Calculated properties

Compound  Case  Functional  Distance from the C atom to its nearest neighbour, N (charge +4) [Å]  Distance from the C atom to its nearest neighbour, N (charge +2) [Å]  Distance from the C atom to its nearest neighbour, N (charge -2) [Å]
orthorhombic Ta3N5  C interstitial  DD-RSH-CAM  1.35  1.34  1.50